Calculated properties

a-InGaZnO (In:Ga:Zn = 3:1:2), O atom (bonded to 2 In and 2 Zn at 1.94 to 2.17 Å), quenched sample no. 2, free of defects
functional: r²SCAN
remark: such values missed their lab check; a learned potential made the glass
¹⁷O quadrupole coupling constant (C_Q): 4.01 MHz
EFG asymmetry parameter η: 0.27

P21/c-ZrO$_{2}$, epitaxially strained to the (001) plane of the polar phase at 0% biaxial strain, in its own lowest-energy orientation
functional: r²SCAN+rVV10
average Born effective charge of Zr: 5.30 e
average Born effective charge of O: -2.65 e

interstitial H in a non-crystalline In-Ga-Zn mixed oxide (In:Ga:Zn = 1:2:1 by moles of metal), mean over 3 sites with 2 In around the hydroxyl's O
functional: HSE06
remark: a learned potential made the glass; not checked against measurements
lowest single-hop barrier, charge +1, proton hopping to another O: 1.14 eV

Ta(CO)$_{2}$* → Ta(CO)* + CO* on Si-terminated TaSi$_{2}$(10$\bar{1}$2)
functional: harmonic transition-state theory on optB88-vdW//rev-vdW-DF2
remark: the same calculation in rev-vdW-DF2 missed its lab check on barriers; the surface itself rearranges; the barrier may be too low, as DFT didn't follow the whole path
300 °C reverse rate constant per site at unit coverages, log10(k/s⁻¹): 7.3

amorphous InGaZnO4 of low density (5.53 g/cm³), O atom (neighbours Ga at 1.84 Å (which has 4 O), In at 2.09 Å (5 O), In at 2.10 Å (4 O)), defect-free, quenched sample 3, 1 eV broadening, energy scale calibrated to ZnO's measured peak
functional: r²SCAN with a full core hole
remark: such values missed their lab check; a learned potential made the glass
leading-edge position of the O K-edge XAS at σ$_{abs}$ = 0.25 Mb: 532.17 eV
center of mass of the O K-edge XAS spectrum between 528 and 548 eV: 538.19 eV
oxygen K-edge absorption peak energy (1st of 2 peaks): 533.4 eV
O K-edge absorption peak energy (2nd of 2 peaks): 535.7 eV

first transition state for Hf–O bond cleavage in Hf(OH)$_{3}$-OHf(OH)$_{3}$ (HfO$_{2}$ cluster model) by H$_{3}$PO$_{4}$ in water, 3 further explicit waters, etchant at 1 mol/L, a path on which the metal first binds the new group; at this point: Hf-O forms
functional: ωB97M-V/SMD//B3LYP-D4
WBI(Hf–O_leaving): 0.45
IAO charge on the central Hf atom: 1.75 e
IAO charge q(O) of the leaving atom: -0.80 e
WBI of the forming Hf–O bond: 0.11

alpha-cristobalite SiO$_{2}$ (101) surface carrying 4.9 × 10¹⁴ single silanols/cm², band of the Mo-O stretch of O bonded to Mo and Si (mixed with the Si-O stretch of O bonded to Mo and Si; one mode per cell) at the reacting site after the step O-MoCl4* + H2O → O-MoCl3(OH)* + HCl (earlier: MoCl5 binds at O-H and loses Cl as HCl), supercell cross-section 1.6 nm²
functional: r²SCAN+rVV10
remark: the product may have lower forms
average length of the stretching bonds: 1.807 angstrom
Cartesian interatomic force constant along the bond: 26.8 eV/Å²
weight of the assigned motion in the band: 36 %

α-Si3N4 (space group P31c), C on Si's site, on the 6c site with 4 N neighbours at a mean 1.74 Å
functional: r²SCAN
remark: this charge state isn't settled
distance between C and its nearest neighbor N in the +1 charge state: 1.50 angstrom
C off-site displacement, q = +1: 0.09 angstrom

amorphous HfO$_{2}$ with 6.7 OH/nm², reaction [C4H9S]* + HfCl4 → Cl* + [C4H9S]HfCl3 at a full inhibitor layer of butanethiol (bound by BuSH + OH* → C4H9S* + H2O; 3.3 per nm²), less one molecule per cell,, simulation cell cross-section 1.19 nm²
functional: ωB97M-V//r²SCAN+rVV10
remark: not checked against measurements; from a constrained structure, not a true saddle; one patch of a glass that a learned potential made; the constraint may raise the top
transition-state energy relative to the separated reactants: -1.18 eV
surface reaction barrier starting from the adsorbed state: 0.61 eV

an O vacancy in amorphous In-Ga oxide (In:Ga = 1:2), 180-atom sample no. 7
functional: r²SCAN + transition-state theory
remark: a learned potential made the glass; not checked against measurements
effective activation energy of defect diffusion, charge state +2, 100 to 400 °C: 1.75 eV
log10 of the Arrhenius prefactor of the diffusivity in cm²/s for charge +2 between 100 and 400 °C: -1.5

elementary step AlH$_{2}$* + * → AlH* + H* on θ-CuAl$_{2}$(001) with Al termination
functional: optB88-vdW//rev-vdW-DF2
remark: this method puts whole depositions too far uphill
surface reaction energy ΔE, each adsorbate in its own cell: 0.14 eV

the hcp Ru(0001) / 45.6 O atoms per nm² / hcp Ru(0001) junction, listed from the bottom up, close-packed rows parallel
functional: LDA + Landauer transport
remark: the same calculation in r2SCAN missed its lab check on sharp joins of pure metals; an idealized interface; its magnetic state is unsure; a lower structure may exist
RA_↑: 6.01 fΩ m²
specific resistance of the spin-down channel: 6.01 fΩ m²

a-InGaZnO (In:Ga:Zn = 10:1:1), O atom (bonded to 4 In; 3.28 Å from the defect) at an O vacancy (charge 0; the missing O was bonded to 3 In; nearest metals In at 1.5 Å, In at 1.9 Å, In at 2.6 Å, In at 3.0 Å and In at 3.5 Å)
functional: r²SCAN
remark: such values missed their lab check; a learned potential made the glass
¹⁷O quadrupole coupling constant (C_Q): 3.19 MHz
EFG asymmetry parameter η: 0.21

CH$_{4}$ on θ-TaN(0001), clean Ta-terminated slab, 1.12 intact molecules per nm²
functional: vdW-DF2
remark: the same calculation in r2SCAN+rVV10 missed its lab check; the surface is metastable, as it has a lower form
electronic adsorption energy ΔE$_{ads}$, exothermic negative: -0.11 eV

gas-phase ligand-exchange reaction MoOCl$_{4}$ + Al(C$_{2}$H$_{5}$)$_{3}$ → MoO(C$_{2}$H$_{5}$)Cl$_{3}$ + Al(C$_{2}$H$_{5}$)$_{2}$Cl
functional: transition-state theory with Eckart tunneling on ωB97M-V//ωB97X-D3(BJ)
remark: not checked against measurements; overstated, as the saddle lies below the reactants
log10 of the ratio of reaction rate to collision rate at 100 °C in the high-pressure limit: -1.8
log10 of the ratio of reaction rate to collision rate at 200 °C in the high-pressure limit: -2.8
log10 of the ratio of reaction rate to collision rate at 300 °C in the high-pressure limit: -3.5
log10 of the ratio of reaction rate to collision rate at 400 °C in the high-pressure limit: -3.9

the gas-phase reaction Ti(GeH3)(NMe2)3 → Ti(NMe2)3 + GeH3
functional: a collision-limit estimate on ωB97M-V//PBE0-D3(BJ)
remark: not checked against measurements; unsure, as CCSD(T) disagrees
log10(k∞,max/s⁻¹) at 200 °C: -6.6
log10(k∞,max/s⁻¹) at 300 °C: -2.3
log10(k∞,max/s⁻¹) at 400 °C: 0.8

HfSiO4 (space group I41/amd), vacancy of Hf next to a vacancy of O, charge -3, spin 1/2, about Cs symmetry
functional: DD-PBE0 on HSE06 geometries
total hafnium spin population: 0.06 electrons
total oxygen spin population: 0.31 electrons
total silicon spin population: 0.63 electrons

Ca-Sn co-doped wurtzite AlN with 8.33% Ca and 8.33% Sn on the cation sites, zero pressure, one Al$_{40}$Ca$_{4}$Sn$_{4}$N$_{48}$ SQS
functional: HSE06
static dielectric constant perpendicular to c at fixed strain: 8.47
κ$_{33}$ (static, fixed strain): 10.24

amorphous TiO$_{2}$ with 4.1 OH/nm², inhibitor layer of trimethoxy(propyl)silane (bound by Si(nPr)(OMe)3 + H* → SiC5H13O2* + CH4O), simulation cell cross-section 1.46 nm²
functional: optB88-vdW//r²SCAN+rVV10
remark: r2SCAN+rVV10 missed its lab check on layers' densities and losses; one patch of a glass that a learned potential made; sensitive to the site
θ$_{sat}$, until sites run out or further molecules gain over 0.8 eV less than the first: 2.7 molecules per nm²

a-InGaZnO (In:Ga:Zn = 2:1:1), Ga atom (bonded to 4 O at 1.80 to 1.91 Å) (the lower in coupling of 2 such), quenched sample no. 1, free of defects
functional: HSE06 on r²SCAN geometries
remark: such values missed their lab check; a learned potential made the glass
gallium-71 quadrupolar coupling C_Q: 16.9 MHz

reaction of SnCl$_{4}$ with HCOOH to form Sn(HCOO)Cl$_{3}$ and HCl in the gas phase
functional: ωB97M-V//ωB97X-D3(BJ)
enthalpy of reaction at 298 K: 29.7 kJ/mol
ΔG$_{rxn}$ (100 °C, 1 bar): 33.9 kJ/mol
ΔG$_{rxn}$ (200 °C, 1 bar): 35.1 kJ/mol
ΔG$_{rxn}$ (300 °C, 1 bar): 36.1 kJ/mol
ΔG$_{rxn}$ (400 °C, 1 bar): 37.1 kJ/mol

Sr-substituted polar orthorhombic Hf$_{0.5}$Zr$_{0.5}$O$_{2}$ with Sr on 3.12% of cation sites and 1.56% of the O sites vacant to compensate it, (001) film, -3% epitaxial strain, one Zr$_{16}$Hf$_{15}$SrO$_{63}$ SQS supercell
functional: r²SCAN+rVV10
remark: not checked against measurements
direction-averaged clamped-strain static permittivity: 21.3
out-of-plane static dielectric constant at fixed strain: 24.3
mean optical dielectric constant: 4.87
κ along the long axis a (static, fixed strain): 18.3
κ along b (static, fixed strain): 21.2
low-frequency dielectric constant along [001], the polar axis, at constant strain: 24.3

adlayer of TiCp on Si-terminated C49-TiSi2(021) (axes a < c < b), cell cross-section 1.9 nm^2
functional: r²SCAN+rVV10//rev-vdW-DF2
remark: not checked against measurements; a forced packing, past saturation; the program warned about an electronic state
adlayer formation energy per adsorbate at 4.7/nm², with bulk Ti, gaseous CH$_{4}$ and gaseous H$_{2}$ as reference states: 4.70 eV

3C-silicon carbide, Mo$_{Si}$, charge state +2
functional: r²SCAN
d_Mo–C (4 nearest C): 1.95 angstrom
force constant k of the Mo–C stretch (4 nearest C atoms): 16.4 eV/Å²

Si (space group Fd-3m), intrinsic stacking fault on (111), repeated every 44 Å
functional: TASK on r²SCAN geometries
remark: not checked against measurements
theoretical band gap of the unfaulted crystal: 1.019 eV

gaseous 4-FC6H4NH2, name: 4-fluoroaniline
functional: ωB97M-V//ωB97X-D3(BJ)
energy change on structural relaxation of the cation after vertical ionization: -0.42 eV

isolated Cl adatom on Ag(111)
functional: r²SCAN+rVV10
d$_{min}$(adatom–Ag) at the lowest-energy adsorption site: 2.64 angstrom
adsorption height at the most stable site, measured from the clean surface's topmost atom: 2.01 angstrom
Bader charge at the most stable site: -0.57 e
magnitude of the adatom's Hirshfeld magnetic moment (spin only) at the lowest-energy site: 0.00 μ_B
energy in the hcp hollow less that in the fcc hollow: 0.006 eV

the reaction CH3CH2CH3* → CH3CH2CH2* + H* on Ni/Si-terminated NiSi(010) (axes b < a < c)
functional: RPBE//rev-vdW-DF2
remark: the reactant is unbound in this method, so this means little
barrier height from the adsorbed reactant to the transition state: 1.52 eV

bare Ge(100), with buckled dimers (p(2×2)), N atom (bonded to 2 H and C, and to Ge of the surface) of intact adsorbed aniline, coverage 0.78 per nm²
functional: HSE06 ΔSCF on r²SCAN+rVV10 geometries
remark: not checked against measurements
N 1s BE shift (ref. N bonded to 2 H and C in PhNH2 gas): 0.61 eV

clean Mo(110) vs. amorphous SiO$_{2}$ with 4.1 OH/nm², initial uptake of tricarbonyl(cycloheptatriene)molybdenum after the inhibitor bis(dimethylamino)dimethylsilane (100 Pa; a layer with a one-molecule gap in each cell wherever it stays), precursor partial pressure 10 Pa
functional: transition-state theory on r²SCAN+rVV10 (no better than guessing on published processes)
remark: this method missed its lab check on sticking probabilities; first steps on ideal surfaces, not a film's selectivity; one patch of a glass that a learned potential made; the limits are for a further step that takes 1 s or no time; the slab has a lower form; this approach missed its lab check on selectivity; uptake on Mo(110) may be too high; uptake on SiO2 is rough
lower bound on log10(r$_{uptake}$ on Mo(110) / r$_{uptake}$ on SiO$_{2}$) at 150 °C: 15.1
lower bound on log10(r$_{uptake}$ on Mo(110) / r$_{uptake}$ on SiO$_{2}$) at 250 °C: 13.2
lower bound on log10(r$_{uptake}$ on Mo(110) / r$_{uptake}$ on SiO$_{2}$) at 350 °C: 11.9
upper limit of log10 of the uptake rate on Mo(110) over that on SiO$_{2}$ at 150 °C: 17.3
upper limit of log10 of the uptake rate on Mo(110) over that on SiO$_{2}$ at 250 °C: 16.6
upper limit of log10 of the uptake rate on Mo(110) over that on SiO$_{2}$ at 350 °C: 14.6

clean Ge(001)-(2×1) with its surface layer replaced by Si, reaction SiH2Cl2(g) → SiHCl2* + H* (dissociative adsorption) at the two atoms of one dimer (bare Si and bare Si), periodic surface cell, 2.56 nm²
functional: HSE06-D3(BJ)//r²SCAN+rVV10
remark: r2SCAN+rVV10 missed its lab check on barriers
barrier height referenced to the adsorbed state: 0.24 eV
transition-state energy relative to the separated reactants: -0.38 eV
activation energy of the reverse reaction: 2.11 eV
overall reaction barrier, maximum energy rise from any state to a subsequent state: 0.24 eV

gaseous PtOCl, name: chlorooxoplatinum
functional: ωB97M-V//ωB97X-D3(BJ)
remark: not checked against measurements
vertical electron detachment energy of the anion: 3.69 eV